First-principles data

YAu (Cmcm) (lattice parameters set to YPd values) was studied in SevenNet-l3i5 (machine-learned potential) (remark: without LO-TO splitting), where its top optical phonon equals 169 cm⁻¹.

Ba3Sn2O7 (Cmmm) was studied in DFT-r2SCAN (remark: without LO-TO splitting), where its top optical phonon equals 683 cm⁻¹.